Calculated properties

| compound | theory | remark | valence band maximum relative to the vacuum level [eV] | conduction band minimum relative to the vacuum level [eV] |
|---|---|---|---|---|
| bare GaN(10-10) | r2SCAN+rVV10 | a thin slab's edges, which may be those of its other face | -5.87 | -3.90 |